Computed values

* tetragonal W2CoPt4Cu (P4/mmm): SevenNet-0 (machine-learned potential) V/N 15 Å³ per atom